The etch step (*O)SiF3 + NH3(g) → *OH + SiF3(NH2)(g) (NH3 breaking the last Si-O back bond; once the site has reacted with 1 HF) on α-quartz SiO2(0001) with 9.7 geminal silanols per nm² (1.44 nm² cell) was studied in r2SCAN+rVV10, where its length of the new O-H bond in the product equals 0.97 Å.